| compound | case | functional | remark | result |
|---|---|---|---|---|
| o-phase Hf<sub>0.5</sub>Zr<sub>0.5</sub>O<sub>2</sub>(100) on an amorphous SiO<sub>2</sub> layer | O atom (bonded to 2 Si at 1.70 to 1.75 Å, 1 Zr at 2.33 Å and 1 Hf at 2.59 Å; 2.3 Å from the defect's centre; 0.2 Å into the amorphous SiO2 from the interface) at an O vacancy (charge 0; 0.4 Å into the orthorhombic Hf0.5Zr0.5O2 from the interface) in a stack | HSE06 ΔSCF | atoms' shifts narrowly missed their lab check; one small model of the interface; the alloy is an ordered stand-in | O 1s binding energy shift with respect to the same atom without the defect -0.47 eV |
| amorphous InZnO_x (In/Zn = 1/5) | O atom (neighbours Zn at 1.89 Å (which has 3 O), Zn at 1.95 Å (4 O), Zn at 2.10 Å (5 O), In at 2.19 Å (5 O)), melt-quench model no. 6, without defects | LAK ΔSCF on r2SCAN geometries | not checked against measurements; a learned potential made the glass | O 1s binding energy relative to the average for oxygen in the defect-free film 0.12 eV |